With r²SCAN, we obtain for amorphous HfSiO₄ covered by crystalline TiN, with 4.5 interfacial O atoms per nm² (remark: a learned potential made the glass) a work function of the separated electrode of 5.654 eV.

Calculations on the V₃Sb (110)/La₂SiO₅ (100) interface with r2SCAN+rVV10 yield a minimum atom–atom distance between film and substrate of 1.96 angstrom and an interfacial dipole energy of 2.63 eV.

Calculations on the In₀.₁₂₅Ga₀.₈₇₅As₀.₇₅Sb₀.₂₅/MgS₀.₅₆₂₅Te₀.₄₃₇₅ heterojunction, strained to InP (110) with HSE06 + SOC yield a valence-band offset (In₀.₁₂₅Ga₀.₈₇₅As₀.₇₅Sb₀.₂₅ minus MgS₀.₅₆₂₅Te₀.₄₃₇₅) of 1.298 eV, a calculated Eg(In₀.₁₂₅Ga₀.₈₇₅As₀.₇₅Sb₀.₂₅) of 0.490 eV and a calculated Eg(MgS₀.₅₆₂₅Te₀.₄₃₇₅) of 2.817 eV.

Calculations on ScSi on top of Si (100), with Bi segregated at the interface with r2SCAN with HSE06 band edges (remark: this method failed its lab check) yield an n-type SBH of 0.27 eV and a p-type SBH of 0.85 eV.

Calculations on ScPt3 on GaAs(001) with r²SCAN yield an interface energy of 0.39 J/m2.

With r2SCAN+rVV10, we obtain for the PtSi (100)/Zr₅Te₄ (110) interface an ideal work of separation of 1.48 J/m2, a minimum atom–atom distance between film and substrate of 2.58 angstrom and a contact potential difference (CPD) of 1.52 eV.

With r2SCAN with HSE06's opening, we obtain for amorphous SiO2/largely crystalline HfO2 with an oxide layer of 50% Pb and 50% Ti (remark: a learned potential made the glass) a calculated slab Eg of 4.209 eV.

Calculations on largely disordered AlIr on amorphous HfO2 with 4.5 O/nm² between them with r²SCAN (remark: a learned potential made the glass) yield a work function of the separated electrode of 5.176 eV.

With a dielectric-dependent hybrid + SOC, we obtain for KTa0.25Nb0.75O3/SrHf0.75Sn0.25O3 on SrHf0.75Sn0.25O3(001) a valence-band offset (KTa₀.₂₅Nb₀.₇₅O₃ minus SrHf₀.₇₅Sn₀.₂₅O₃) of 0.777 eV, a calculated Eg(KTa₀.₂₅Nb₀.₇₅O₃) of 2.862 eV and a calculated Eg(SrHf₀.₇₅Sn₀.₂₅O₃) of 6.666 eV.

With r²SCAN, we obtain for HfW₂ on top of GaP (100) an interface energy of 0.27 J/m2.

With r2SCAN+rVV10, we obtain for the Pt₃Te₄ (0001)/ZnSnAs₂ (110) interface a minimum atom–atom distance between film and substrate of 2.76 angstrom and an interfacial dipole energy of 0.00 eV.

Calculations on substitutional Ge on the Si site at the WSi₂(110)/Si(001) interface (1.12 x 10^14 cm^-2) with r²SCAN (remark: an idealized interface; this method failed its lab check) yield a relative energy E_rel on an interior Si lattice site (main interface site taken as zero) of 0.11 eV, an energy at the substitutional site in the seventh Si atomic layer relative to the main interface site of 0.10 eV, an E_rel (substitutional, Si atomic layer 3, main interface site = 0) of 0.07 eV, an E(Si site, 2nd atomic layer of Si) − E(main interface site) of 0.07 eV, a ΔE vs. main interface site (Si site, atomic layer 1 of Si) of 0.00 eV and an energy change on moving the impurity from the main interface site to the Si site in the bulk of WSi₂ of 0.87 eV.

With r²SCAN, we obtain for scandium occupying the gallium site at the boundary between the InAs layer and the underlying GaSb(001) (1.33 x 10^14 cm^-2) an energy change on moving the impurity from the main interface site to the Ga site in the bulk of GaSb of 0.08 eV, an energy on the Ga site in the eighth atomic layer of GaSb relative to the main interface site of 0.08 eV, an impurity energy on the Ga sublattice in the fourth atomic plane of GaSb, referenced to the principal interfacial site of 0.09 eV and a dopant energy on the Ga lattice site in the second GaSb atomic layer from the interface, relative to the primary interface site of 0.00 eV.

With r2SCAN+rVV10 with HSE06 band edges, we obtain for Fm-3m TiN(100) on I41/a HfGeO4(001) (remark: this method failed a lab check: a barrier's change between two metals on one substrate) an n-type SBH of 1.08 eV and a p-type SBH of 5.17 eV.

Calculations on a LaZn (110)/CaGeN₂ (110) Schottky contact with r2SCAN+rVV10 with HSE06 band edges (remark: this method failed a lab check: a barrier's change between two metals on one substrate) yield an n-type SBH of 2.00 eV and a p-type SBH of 2.01 eV.

With r²SCAN, we obtain for In in place of Si at the interface of TiSi(001) on Si(111) (0.49×10¹⁴ per cm²) (remark: a nearly equal site gives another shift; the contact is strongly strained; an idealized interface; this method failed its lab check) a segregation energy from bulk Si of -0.91 eV and an E(solute at interface) − E(solute in bulk TiSi) of -1.07 eV.